Simulation summary

Q: What does r²SCAN give for HgMn<sub>3</sub>Se<sub>3</sub>Te (space group No. 156) (no spin)?
A: The V/N is 23.0 Å³/atom.